Calculated properties

Within HSE06, silicon on the nitrogen site (Si<sub>N</sub>) in beta-silicon nitride (P6<sub>3</sub>/m, #176) (lowest-energy configuration for each charge state) (remark: not checked against measurements) is found to have a lowest principal value of the elastic dipole (positive if it expands the crystal) (charge -1, Fermi level at the valence band top) of 3.7 eV, a middle principal value of the elastic dipole (positive if it expands the crystal) (charge -1, Fermi level at the valence band top) of 23.2 eV and a highest principal value of the elastic dipole (positive if it expands the crystal) (charge -1, Fermi level at the valence band top) of 30.6 eV.
an O vacancy near the interface of amorphous Al2O3 on amorphous InGaZn4O7 (4.1 Å into the amorphous Al2O3 from interface 1, at a site bonded to 3 Al) was studied in HISS (remark: one site in one model; one charge is only metastable; not converged with the cell's size; the same calculation in HSE06 missed its lab check), where its transition level above valence band of amorphous InGaZn4O7 (+1/0) equals 3.53 eV.